First-principles data

clean (110) facet of W, reaction Ta(NtBu)(NMe2)3 → Ta(NtBu)(NMe2)2* + NMe2* (Ta(NtBu)(NMe2)3 = (tert-butylimido)tris(dimethylamido)tantalum) at a full inhibitor layer of aniline (bound by aniline → C6H6N* + ½ H2; 2.0 per nm²), 1.48 nm² periodic slab model by r2SCAN+rVV10 => QTAIM charge of the reacting W atom at the transition state 0.06 e, QTAIM charge of the reacting Ta atom at the transition state 2.43 e, QTAIM charge of the reacting N atom at the transition state -1.17 e